Simulation summary

With r2SCAN with HSE06 band edges, we obtain for Ba vacancy in Ba4Sn3O10 (I4/mmm) (site 4e at 0 0 0.3, in the growth that favours it most) (remark: further charges may be stable) a formation energy with Fermi level at valence band top (charge +2) of 4.05 eV, a formation energy with Fermi level at valence band top (charge 0) of 5.04 eV, a formation energy with Fermi level at valence band top (charge -1) of 5.09 eV and a formation energy with Fermi level at valence band top (charge -2) of 6.13 eV.
Calculations on Li incorporated on the Sr sublattice in SrAu2SnSe4 (I222, No. 23) (growth conditions most conducive to defect formation) with r2SCAN+rVV10 with HSE06 band edges yield a formation energy with Fermi level at valence band top (charge 0) of 0.58 eV and a formation energy with Fermi level at valence band top (charge -1) of 0.62 eV.